Calculated properties

With r2SCAN, we obtain for Ba3Pt2O9 (R-3c) a bulk modulus of 85 GPa.

With r2SCAN, we obtain for Y2CrMnSi2C (Cm) a bulk modulus of 105 GPa.

Calculations on Nb2V4Mo3 (C2/m) with r2SCAN yield a bulk modulus of 196 GPa.

Calculations on TiCuGe2 (P4/nmm) with r2SCAN yield a bulk modulus of 127 GPa.